MgTa2S4 (space group P-3m1) / r2SCAN+rVV10 / calculated smallest direct band-gap energy E$_{g}$,dir: 0.88 eV
β-PrZnPO (space group R-3m) / HSE06 hybrid DFT (remark: 4f moments left out) / magnetic moment: 0.00 Bohr magnetons per atom